DFT results

interstitial-type H defect near the boundary of non-crystalline Y2O3 on non-crystalline SiO2, 3.8 Å into the amorphous Y2O3 from interface 1, bonded to 1 O at charge +2, bonded to 3 Y at charge -1
functional: HISS
remark: one site in one model; a metastable level in HSE06; includes a wider rearrangement of the stack; the H stays a proton, with its electrons on the stack's own atoms; not converged with the cell's size; the same calculation in HSE06 missed its lab check
thermodynamic transition level ε(+1/0) relative to the valence band maximum of amorphous Y2O3: 4.65 eV